DFT results

Calculations on La$_{6}$Pt$_{13}$In$_{4}$ (Im$\bar{3}$m) with r2SCAN yield a magnitude of the In quadrupole coupling constant of 407 MHz and a max. NQR freq. (In) of 67.9 MHz.
With r2SCAN, we obtain for HfFe$_{4}$Rh (F$\bar{4}$3m) a nearest-neighbour Fe–Fe distance of 2.42 angstrom, a shortest Fe–Rh distance of 2.85 angstrom and a shortest Hf–Fe distance of 2.85 angstrom.